Computed values

Within DFT (PBEsol), Sn substituting for Sb (Sn_Sb) (site 2 of 2) in a sheet of BiSb₃O₄Br₄ (on 1 of 6 sublattice sites) is found to have a total magnetic moment per cell of 1 μB and a maximum local spin moment of 0.154 μB.
A neutral O interstitial (Oᵢ) in Mn₅O₈ [C2/m, monoclinic] (supercell of 26 atoms) was studied in hybrid DFT (HSE06) (remark: doubtful: this method may have relaxed the cell to another structure than the given one), where its computed widest DOS gap near the Fermi level EF equals 0.986 eV, its computed E_gap (HOMO-LUMO) equals 0.986 eV, its total magnetic moment per cell equals 2 μB and its maximum local spin moment equals 3.969 μB.
Within DFT (r2SCAN), the (110) face of NiCoSi₄ [I4₁/amd, tetragonal] (7.5 Å slab) is found to have a vacuum work function of 5.1 eV.
Within DFT (PBEsol), the (111) face of Ge (hydrogen-terminated film, 6.7 Å thick) is found to have an EA of 4.1 eV.
A neutral C-site vacancy (V_C) (site 2 of 3) in GeSi₈C₃ [P3m1, trigonal] (pure-element reservoirs, 36-atom supercell) was studied in DFT (PBEsol) (remark: doubtful), where its formation enthalpy equals -3.3 eV.
The (100) face of NiPdGe₂ [Pmn2₁, orthorhombic] (7.0 Å slab) was studied in DFT (PBEsol), where its vacuum work function equals 4.6 eV.
Ti₆MoZrS₁₆ [Immm, orthorhombic] was studied in DFT (PBE), where its calculated density equals 3.404 g/cm3, its mean nearest-neighbour distance equals 2.381 angstrom, its lattice parameter a equals 8.378 angstrom, its b-axis lattice constant equals 8.418 angstrom, its unit-cell edge length c equals 13.66 angstrom and its average distance from Zr to its 6 nearest neighbors equals 2.524 angstrom.
PdTiSi₂ [P2₁/m, monoclinic] was studied in PET-OMat-S (machine-learned potential), where its ΔHf equals -0.5 eV/atom.